Simulation summary

| Crystal | Space group | Functional | Result |
|---|---|---|---|
| Ba2GaScTe5 | Cmc2_1 | r2SCAN+rVV10 | shortest Ga–Te distance 2.57 Å; shortest Sc–Te distance 2.84 Å; shortest Ba–Te distance 3.43 Å |
| AuGeSn2Te4 | P2/m | r2SCAN+rVV10 | shortest Au–Te distance 2.93 Å; shortest Ge–Te distance 2.95 Å; shortest Sn–Te distance 3.08 Å |
| AsBi3Ga4 | P-43m | r2SCAN+rVV10 | shortest Ga–As distance 2.52 Å; shortest Ga–Bi distance 2.71 Å |
| NNi4Pd | C2/c | r²SCAN | shortest Ni–N distance 1.84 Å; shortest Ni–Pd distance 2.54 Å |
| Cs4PaSe4 | I-42m | r2SCAN+rVV10 | shortest Pa–Se distance 2.71 Å; shortest Cs–Se distance 3.60 Å |
| Re8Sc5Si12 | Amm2 | r²SCAN | shortest Re–Si distance 2.38 Å; shortest Sc–Si distance 2.59 Å |
| BHf2Rh6 | Fm-3m | r²SCAN | shortest Rh–B distance 2.05 Å; shortest Hf–Rh distance 2.82 Å |
| Cl8Hg2Os | C2/m | r2SCAN+rVV10 | shortest Os–Cl distance 2.28 Å; shortest Hg–Cl distance 2.39 Å |
| BiCdF6Tl | P-31c | r²SCAN | shortest Cd–F distance 2.24 Å; shortest Bi–F distance 2.27 Å; shortest Tl–F distance 2.80 Å |
| ClF6Rb2 | I4/mmm | r²SCAN | shortest Cl–F distance 1.79 Å; shortest Rb–F distance 2.87 Å |
| Sr2TaN3 | Cmc21 | r²SCAN | shortest Ta–N distance 1.93 Å; shortest Sr–N distance 2.54 Å |
| Ga3SrY | Cmcm | r²SCAN | dNN(Ga–Ga) 2.46 Å; shortest Y–Ga distance 3.04 Å; shortest Sr–Ga distance 3.35 Å |
| Mo2Rh9Pd | P4/mmm | r²SCAN | shortest Mo–Rh distance 2.61 Å; dNN(Rh–Rh) 2.67 Å; shortest Rh–Pd distance 2.71 Å |
| TlSrNpBr6 | P-31c | r2SCAN+U | shortest Np–Br distance 2.92 Å; shortest Sr–Br distance 3.05 Å; shortest Tl–Br distance 3.35 Å |
| S4TiZr2 | C2/m | r²SCAN | shortest Ti–S distance 2.49 Å; shortest Zr–S distance 2.56 Å |
| KCuFeSe2 | I-4m2 | r²SCAN | shortest Cu–Se distance 2.48 Å; shortest Fe–Se distance 2.48 Å; shortest K–Se distance 3.47 Å |
| Cl7Cu7P12S9 | P6_3mc | r²SCAN | shortest P–S distance 2.08 Å; shortest Cu–P distance 2.13 Å; shortest Cu–Cl distance 2.26 Å |
| HfPd5Zn4 | P4/mmm | r²SCAN | shortest Pd–Zn distance 2.62 Å; shortest Hf–Pd distance 2.86 Å |
| AgCuGa2Po2Se2 | C2 | r2SCAN+rVV10 | shortest Cu–Se distance 2.42 Å; shortest Ga–Se distance 2.46 Å; shortest Ag–Se distance 2.60 Å; shortest Cu–Po distance 2.68 Å |
| Sn3TaTi6 | P2_1/m | r²SCAN | shortest Ti–Sn distance 2.77 Å; shortest Ti–Ta distance 2.78 Å; dNN(Ti–Ti) 2.82 Å |
| Tl3Tb2YTe6 | C2/m | r2SCAN+rVV10 | shortest Tb–Te distance 3.09 Å; shortest Y–Te distance 3.09 Å; shortest Tl–Te distance 3.43 Å |
| Au11BaSn | C2/m | r²SCAN | shortest Au–Sn distance 2.72 Å; dNN(Au–Au) 2.77 Å; shortest Ba–Au distance 3.49 Å |
| CTaTi2Zn | P4/mmm | r²SCAN | shortest Ti–C distance 2.07 Å; shortest Ta–C distance 2.13 Å; shortest Ta–Zn distance 2.93 Å |
| NSnV3 | Cmcm | r²SCAN | shortest V–N distance 2.00 Å; shortest V–Sn distance 2.78 Å |
| Al2CuNi2 | C2/c | r²SCAN | shortest Cu–Al distance 2.47 Å; dNN(Ni–Ni) 2.48 Å |
| Y3Ni2PtIn3 | P-62m | r²SCAN | shortest Ni–In distance 2.77 Å; shortest Pt–In distance 2.78 Å; shortest Y–Ni distance 2.98 Å |
| V4Cr | R-3m | r²SCAN | shortest V–Cr distance 2.46 Å |
| GaRh2Ti | I4/mmm | r²SCAN | shortest Rh–Ga distance 2.64 Å; shortest Rh–Ti distance 2.64 Å |
| Co5PdSc6 | Cmmm | r²SCAN | shortest Sc–Co distance 2.70 Å; shortest Sc–Pd distance 2.78 Å |
| CuFS | P-1 | r²SCAN | shortest Cu–F distance 1.87 Å; dNN(S–S) 2.02 Å |
| C13H14BrCuN3O6 | P-1 | r2SCAN+rVV10 | shortest Cu–O distance 1.90 Å; shortest C–Br distance 1.90 Å |
| CaP2Sr2 | Ibam | r2SCAN+rVV10 | shortest Ca–P distance 2.83 Å; shortest Sr–P distance 3.00 Å |